* ReTiV2S8 [Pm]: LDA (remark: doubtful: it includes the strain energy of another functional's geometry) configurational energy relative to the ordered Pmm2 structure containing 57% unlike pairs -3.330 meV atom⁻¹
* ZnMg3SeS2Te [Pmm2], ordered Pmm2 structure with 29% unlike-atom pairs: HSE configurational energy relative to the ordered Pmm2 structure containing 57% unlike pairs -3.562 meV atom⁻¹